Computed values

According to r²SCAN+rVV10 with HSE06 band edges, the Pd(111)/BaSO4(001) interface has a φBn of 4.56 eV.
At the r²SCAN with HSE06 band edges level, an AuIn2/ZnO(000-1) Schottky junction (remark: this method failed its lab check) shows a φBn of 0.43 eV and a φBp of 2.07 eV.
At the r²SCAN+rVV10 with HSE06 band edges level, P-3m1 SiTe2(0001) on P42/mnm CoF2(100) (remark: this method failed a lab check: a barrier's change between two metals on one substrate) shows a φBn of 1.98 eV and a φBp of 2.98 eV.
At the r²SCAN with HSE06 band edges level, an Er3Si5/Si(111) Schottky junction, with Ag segregated at the interface (remark: this method failed its lab check; 4f levels left out) shows a φBn of 0.18 eV and a φBp of 0.94 eV.
At the r²SCAN+rVV10 with HSE06 band edges level, P63/mmc TaS2(0001) on P-1 HfZrO4(101) [baddeleyite (-101)] (remark: this method failed a lab check: a barrier's change between two metals on one substrate) shows a φBn of 3.16 eV and a φBp of 2.20 eV.
At the r²SCAN+rVV10 with HSE06 band edges level, a film of PtTe(0001) on Te(10-10) (remark: this method failed a lab check: a barrier's change between two metals on one substrate) shows a φBn of 0.43 eV and a φBp of -0.01 eV.
At the r²SCAN+rVV10 with HSE06 band edges level, a film of Pt2Si(112) on InGaP2(112) [zincblende (110)] (remark: this method failed a lab check: a barrier's change between two metals on one substrate) shows a φBn of 0.81 eV and a φBp of 0.97 eV.
At the r²SCAN with HSE06 band edges level, a TiSi/Si(111) Schottky junction, with Y segregated at the interface (remark: this method failed its lab check) shows a φBn of 0.39 eV and a φBp of 0.73 eV.
At the r²SCAN with HSE06 band edges level, Pb on BP(001) (remark: this method failed a lab check: a barrier's change between two contacts on one III–V crystal; this method failed a lab check: a barrier's change between two nitrides or other such compounds on Si or Ge) shows a φBn of 1.13 eV and a φBp of 0.82 eV.
At the r²SCAN+rVV10 with HSE06 band edges level, a film of SrPd2(111) on MoSe2(0001) (remark: this method failed a lab check: a barrier's change between two metals on one substrate) shows a φBn of 0.35 eV and a φBp of 1.05 eV.
According to r²SCAN+rVV10 with HSE06 band edges, the Ru(0001)/baddeleyite-type ZrO2(111) interface has a φBn of 1.61 eV.
According to r²SCAN+rVV10 with HSE06 band edges, the Ag(111)/TiO2-ended BaTiO3(001) interface has a φBn of 0.10 eV.